crystal, space group, case, theory, remark, result
"Cl_i defect in amorphous In-Zn oxide, cation ratio In:Zn = 1:5", -, "charge -1, as a chloride ion, with Cl bonded to Zn at 2.38 Å, Zn at 2.44 Å, Zn at 2.66 Å", r2SCAN, a learned potential made the glass, harmonic wavenumber of the highest localised defect vibration (host immobilised) 268 cm^-1; Bader charge on that Cl atom -0.69 e
cobalt disilicide, Fm-3m, vanadium substituting for silicon, r2SCAN, not checked against measurements, "E_f − E_f,min for V sites, Co-rich limit bounded by zero native defect formation energy 0.69 eV; E_f − E_f,min for V sites, Si-rich limit bounded by zero native defect formation energy 1.16 eV; formation energy relative to the most stable V site, at the midpoint of the chemical potential range 0.92 eV"
(100) surface of HfF4, -, "reaction Hf* + 4 F* + 4 HNMe2(g) → Hf vacancy + Hf(NMe2)4(g) + 4 HF(g) at a top Hf atom (originally bonded to 6 F), 1.52 nm² supercell", HSE06-D3(BJ)//r²SCAN+rVV10, r2SCAN+rVV10 missed its lab check on which materials etch, overall reaction energy per atom removed 7.73 eV
pseudomorphic Pd/Pt(110), -, -, RPBE, the same calculation in r2SCAN+rVV10 missed its lab check on wetting; this method wrongly makes the bulk metal magnetic, ΔE per atom for adding monolayer 1 from unstrained bulk metal (< 0 for wetting) -0.27 eV; incremental formation energy per atom of layer 2 vs. unstrained bulk metal 0.01 eV; incremental formation energy per atom of layer 3 vs. unstrained bulk metal 0.03 eV; energy per unit area to cover the bare substrate with one monolayer taken from the bulk metal -0.39 J m⁻²
non-crystalline In–Ga–Zn oxide with [In]:[Ga]:[Zn] = 1:2:1, -, "O atom (bonded to 1 In, 1 Ga and 2 Zn; 2.77 Å from the defect) at interstitial H (charge -1; as H on metal; nearest metals Ga at 1.7 Å, Zn at 1.7 Å, Ga at 2.5 Å, Zn at 2.7 Å and Ga at 3.0 Å)", r2SCAN, "not checked against measurements; a learned potential made the glass; usually not the lowest form at this charge; includes a lasting rearrangement of the glass; without the cell's charged background, about 0.2 eV higher per unit of positive charge; with the core hole its sign may differ", "ΔEB(O 1s, initial state) with respect to the pristine-film O average 0.17 eV; initial-state O 1s core-level shift (CLS) from the same atom's binding energy in the pristine structure 0.20 eV"
zirconium(III) nitride, Fm-3m, "Cl(i) migration, in its equilibrium configuration Cl kicks out a host N atom and occupies its site", RPBE + harmonic transition-state theory on rescaled r²SCAN geometries and vibrations, "not checked against measurements; the small cell strains the interstitial, raising its energy; the small cell strains the saddle, raising its energy; most of the impurity would be trapped at vacancies, so a measured diffusivity would be lower", "log₁₀[D(100 °C)/(m² s⁻¹)] -33.6; log₁₀[D(400 °C)/(m² s⁻¹)] -21.8; log₁₀[D(800 °C)/(m² s⁻¹)] -16.3; activation energy for diffusion from the Arrhenius slope at 400 °C 1.96 eV; log10 D0 (D0 in m²/s, T = 400 °C) -7.1"
monoclinic ZrO2, P21/c, "Te on O's site, on the O site with 4 Zr neighbours at a mean 2.21 Å, net spin 0 μB at charge +4 and 1 μB at charge +3", HSE06, "it has rearranged away from the named sites; one charge is never the lowest (negative U); an unsure charge correction; from an extrapolated curve; such barriers missed their lab check, and real ones can be far lower", "electron capture barrier Eb (classical, CCD, initial charge state q = +4) 0.24 eV"
aqueous-phase reaction of OH⁻ with Si(SiH3)(OH)F-SiH3 (Si cluster model) that breaks the Si-Si bond, -, "extra explicit waters: 3, etchant: 1 M, mechanism: associative", ωB97M-V/SMD//B3LYP-D4, this method missed its lab check, "gas-phase electronic energy term in the Gibbs free energy barrier ΔG‡ at 25 °C 37.2 kJ/mol; continuum solvation term of the activation Gibbs energy ΔG‡ at 25 °C 5.4 kJ/mol; zero-point vibrational energy (ZPVE) contribution to the Gibbs energy of activation at 25 °C -8.2 kJ/mol; thermal enthalpy contribution to ΔG‡ at 25 °C -6.4 kJ/mol; entropic component of the activation free energy (−TΔS, 25 °C) 14.8 kJ/mol"
additional N atom in a-Ta36Si14N50, -, "in one cell, at the most stable site, with nearby atoms Si 1.74, Si 1.79, Ta 2.16, Ta 2.18 Å away, without zero-point energy", RPBE on rescaled r²SCAN geometries, not checked against measurements; a cell of the glass isn't fully settled; a learned potential made the glass, incorporation energy per atom at the most stable site (N2 gas reference) -1.20 eV
gaseous SiFClBrI, -, name: bromochlorofluoroiodosilane, ωB97M-V//ωB97X-D3(BJ), not checked against measurements, adiabatic electron affinity (EA_a) 1.24 eV; negative-ion vertical detachment energy 2.78 eV
RuO2(110) clean surface, -, "reaction SiMe3(NMe2) → SiMe3* + NMe2* (dissociative adsorption), 1.18 nm² supercell", r²SCAN+rVV10, r2SCAN+rVV10's magnetism here may be an artefact, net charge of the reacting Ru atom from Bader analysis of the transition state 1.78 e; net charge of the reacting O atom from Bader analysis of the transition state -1.10 e; net charge of the reacting Si atom from Bader analysis of the transition state 2.93 e; net charge of the reacting N atom from Bader analysis of the transition state -1.23 e
NiSi2, Fm-3m, "slip by 1/2[1-10] on (111), between atomic planes 1.56 Å apart, under 3% tensile strain along the plane's normal, counting the work against that constant stress", PBEsol on r²SCAN geometries, not checked against measurements, "unstable stacking-fault energy, relaxed only along the normal 673 mJ/m²"
H loss from SnH3(SH)⁺ to give SnH2(SH)⁺ in the gas phase, -, -, ωB97M-V//ωB97X-D3(BJ), not checked against measurements, D(0 K) 1.12 eV
hydroxylated m-HfO2(-111) (2.3 terminal OH and 2.3 μ-OH per nm²), -, "band of the bend of OH bonded to two Hf (the lower in wavenumber of 2 such; 3 modes per cell) at the reacting site before the step O-H* + HfI4 → O-HfI3* + HI, 1.3 nm² surface cell", rev-vdW-DF2, such values missed their lab check in r2SCAN+rVV10, harmonic vibrational frequency (intensity-weighted average) 948 cm^-1
adsorbed CH3C(CH2)C(C)CH2 on Ru(10-15), -, -, rev-vdW-DF2, -, net Bader charge of the adsorbate -0.79 e; Δφ on adsorption at 1.35 nm² per adsorbate -0.37 eV; highest harmonic vibrational frequency of the adsorbate 3107 cm^-1
clean (11-20) face of GaN, -, "reaction Ga(CH3)3(g) → Ga(CH3)2* + CH3* (dissociative adsorption; Ga(CH3)2 goes to the N atom and CH3 to the Ga atom) at two bonded surface atoms (bare Ga and bare N), 1.14 nm² supercell", r²SCAN+rVV10, -, zero-point vibrational energy (ZPVE) correction to the reaction energy of the product relative to the separated reactants 0.06 eV
the gas-phase dissociation SOCl → SO + Cl, -, -, PBE0-D3(BJ)//ωB97X-D3(BJ), not checked against measurements, BDE(0 K) 2.43 eV
"amorphous Si3N4, surface groups: 4.3 NH2/nm² + 4.3 NH/nm²", -, "SiHCl3 adsorbed, 1.16 nm² slab cell, gas phase at 10 Pa", transition-state theory on ωB97M-V//r²SCAN+rVV10, not checked against measurements; includes a surface proton's move; one patch of a glass that a learned potential made; the slab has a lower form, "log10 of the equilibrium fractional coverage by the intact molecule at 250 °C, ignoring reactions -5.7"
titanium trialuminide, I4/mmm, "D0_22 structure, 0.2 at.% excess Al", PBEsol + dilute-defect thermodynamics, the same calculation in r2SCAN missed its lab check on diffusion in compounds, "Ea,eff for V_Al-mediated diffusion along [001] at 300 °C (formation + migration) 3.86 eV; effective activation energy for diffusion along c via the Al antisite-vacancy pair at 300 °C (formation + migration) 4.58 eV; effective activation energy for diffusion along c via the Ti antisite-vacancy pair at 300 °C (formation + migration) 6.68 eV; effective activation energy of Al interstitial diffusion along the c axis at 300 °C (formation + migration) 3.54 eV; effective activation energy of Ti interstitial diffusion along the c axis at 300 °C (formation + migration) 6.42 eV"
Cl loss from GeH3Cl⁺ to give GeH3⁺ in the gas phase, -, -, ωB97M-V//ωB97X-D3(BJ), not checked against measurements, D(0 K) 1.03 eV
diamond cubic elemental silicon, -, "substitutional ruthenium, charge state 0, 1×10²⁰ defects per cm³", r²SCAN + T-matrix and Boltzmann transport, this method missed its lab check, average rate of phonon scattering by defects at 1 THz 0.23 ns⁻¹; average rate of phonon scattering by defects at 1.5 THz 1.6 ns⁻¹; average rate of phonon scattering by defects at 2 THz 9.2 ns⁻¹; average rate of phonon scattering by defects at 3 THz 300 ns⁻¹; average rate of phonon scattering by defects at 4 THz 94 ns⁻¹; average rate of phonon scattering by defects at 6 THz 84 ns⁻¹
molecule of O2 occupying an interstice of a low-density amorphous InGaZnO4 network (mass density 5.53 g/cm³), -, "average over void-adjacent sites, EF = EC, referenced to gas-phase O2", r2SCAN, "a learned potential made the glass; not checked against measurements, and a related check on crystals missed; without dispersion", E_f (q = 0) 0.11 eV; E_f (q = -1) -0.12 eV; E_f (q = -2) -0.26 eV
an isolated pair of neutral F and Sr atoms, -, "lowest electronic state found, the interaction energy over the bare nuclei's repulsion", scalar-relativistic r²SCAN, not checked against measurements, interatomic screening function at 0.15 Å separation 0.343; interatomic screening function at 0.2 Å separation 0.268; interatomic screening function at 0.25 Å separation 0.213; interatomic screening function at 0.3 Å separation 0.168; interatomic screening function at 0.35 Å separation 0.133; interatomic screening function at 0.4 Å separation 0.107
step in which adsorbed CH2C(O)O and adsorbed O react to give adsorbed CHC(O)O and adsorbed OH on Mo(110), -, -, r²SCAN+rVV10//rev-vdW-DF2, not checked against measurements, "energy change of the surface reaction, each species adsorbed on its own 1.20 eV"